Calculated properties

Within PET-MAD, the (111) surface of Mo2C (Pbcn) is found to have a transition-state energy ETS for dissociative adsorption of N2 (ML force field for both relaxation and energies) of -1.05 eV, a MLIP molecular adsorption energy of N2 (MLIP-relaxed structures) of -1.64 eV and an E_ads(dissociated N2, adjacent fragments, MLIP//MLIP) of -3.09 eV.
Within r2SCAN+rVV10, ThAlCN (P6_3mc) is found to have a ΔHf of -0.9 eV/atom.
Within HSE06+D3, Tl2AgSeBr (Pnma) is found to have a magnetic moment of 0.0 μB/atom.
The (211) facet of W2CoB2 (Immm) was studied in PET-MAD, on a structure that it relaxed and DFT didn't, where its H adsorption energy from a machine-learned potential (structure relaxed with the same potential) equals -0.86 eV, its S adsorption energy from a machine-learned potential (structure relaxed with the same potential) equals -2.79 eV and its ΔE_ads(H*) − ΔE_ads(S*) (MLFF energies, MLFF-optimised structures) equals 1.93 eV.
Within RPBE, Pt3Au/Re/Ru(0001) at +1.5% strain, 120 °C is found to have an energy of the most favorable exchange with the second layer of 0.93 eV.
CsCl-type RuSi was studied in r²SCAN, where its ρ equals 8.67 g/cm^3, its energy relative to the most stable decomposition products equals 10 meV/atom, its energy of cohesion equals 6.13 eV/atom and its total density of states (TDOS) at EF equals 0.12 per eV per atom. In experiments on RuSi (Pm-3m), the density is 8.5 g/cm³ (β, B2).
Cr³⁺:Rb2NaScCl6 was studied in VASP and PySCF (embedded CASSCF), where its position of the ²E level equals 2.372 eV, its E_abs(⁴T_2) equals 1.509 eV and its emission energy equals 1.202 eV.
Within r2SCAN+rVV10, the (0001) facet of LaPt4B (P6/mmm) is found to have a γ_surf of 1.8 J/m^2.
the iridium contact to the (110) face of silicon through a spacer of AlP 2 planes thick was studied in GGA-PBEsol, where its log₁₀(midgap DOS) equals 13.62 per eV and cm² and its W_sep equals 2.11 J/m^2.
AlSbO4 (I4_1md) was studied in r2SCAN+rVV10, where its ρ equals 5.80 g/cm^3, its energy relative to the most stable decomposition products equals -110 meV/atom and its energy of cohesion equals 5.37 eV/atom.
HgS2O7 (P2_1/c) was studied in HSE06+D3, where its magnetic moment equals 0.0 μB/atom.
Within r²SCAN, BeAl2O4 (Fd-3m) is found to have a r2SCAN high-frequency relative permittivity of 2.99.
Ag3RhCl6 (P2_1/c) was studied in HSE, where its computed smallest valence-to-conduction band separation at the same k-point equals 2.52 eV.
Within r2SCAN+U, PbNiMnO6 (P312) is found to have a volume per atom of 11 Å3/atom.
HfO2: monoclinic HfO2 with 1 O and 2 Ta added, and 2 Hf removed, in charge state +1, structure 6f628b was studied in our DFT code (PBEsol), where its energy change from the start equals -2.00 eV.
Within HSE, Na2BeO2 (P21/c) is found to have a computed band gap Eg of 4.5 eV.
SiC: 4H-SiC with 1 B and 1 N added, and 1 C removed, structure 741873 was studied in r²SCAN, where its energy change from the start equals -3.90 eV.
Within GGA-PBE, CsAu2Ge2 (Cmcm) is found to have a volume per atom of 30 Å3/atom.
Within the study of a defect (r2SCAN, against HSE06's band edges), hydrogen in an interstitial position (H_i) in LaTh3N5 (R3m) is found to have a defect formation energy (DFE) with EF at the center of the band gap, under defect-favoring growth conditions of 0.63 eV.
Within r²SCAN, AcRh3B2 (P6/mmm) is found to have a ρ of 10.89 g/cm^3, an energy relative to the most stable decomposition products of 54 meV/atom, an energy of cohesion of 6.00 eV/atom and a total density of states (TDOS) at EF of 0.46 per eV per atom.
La3SbS3 (R3c) was studied in HSE, where its computed band gap Eg equals 1.0 eV.
Within r²SCAN, CsLi2VO4 (Imm2) is found to have a magnetic moment of 0.0 μB/atom.
K2HfI6 (R-3) was studied in r2SCAN+rVV10, where its magnetic moment equals 0.0 μB/atom.
WAs2 (C2/m) was studied in r2SCAN+rVV10, where its ΔHf equals -0.1 eV/atom.